DFT results

A (001) slab of Sr<sub>5</sub>As<sub>2</sub>OS (space group P4/mmm) (outermost layer Sr, subsurface As, from the bulk band edges) was studied in HSE06, where its ionisation energy equals 3.33 eV.
The Dy<sub>Cd</sub> defect in CdAlAsSe (space group R3m) was studied in r2SCAN+rVV10 with HSE06 band edges (remark: 4f levels left out), where its (+1/0) thermodynamic transition level above the valence band edge equals 1.99 eV and its (+1/0) thermodynamic transition level below the conduction band edge equals 0.02 eV.